Fe3V2O8 (space group Cmce) | r2SCAN+U | bulk modulus B0: 120 GPa